When a surface Zr atom (bonded to 6 O, and to O of the adsorbate; 1.7 Å below the adsorbate-free surface's top heavy atom) beside intact adsorbed MeOH on hydroxyl-covered monoclinic ZrO2(-111) with a bridging OH density of 4.5 × 10¹⁴ cm⁻² (adsorbate coverage of 0.75 per nm²) is calculated with r²SCAN ΔSCF on r²SCAN+rVV10 geometries (remark: its lab check passed, but had no case like this; a bond of the surface opens; less sure for a transition metal in a compound), the zirconium 3d5/2 core-electron binding energy shift (ΔCEBE) from the same level in the substrate is 0.05 eV, the initial-state contribution to the substrate-referenced zirconium 3d5/2 binding-energy shift is -0.04 eV and the final-state term of ΔE_B(Zr 3d5/2) relative to the substrate peak is 0.09 eV.